DFT results

L10 FeNi [P4/mmm], (110) face, 8.7 Å slab / DFT-LDA / total magnetic moment per atom: 1.67 μB per atom
Ga4BAs3Sb2 [Cm], neutral Ga vacancy (site 2 of 4), simulation box of 30 atoms / DFT (PBEsol) / calculated maximum bandgap in the neighbourhood of the Fermi energy: 0.234 eV / calculated electronic gap between occupied and empty levels: 0.000 eV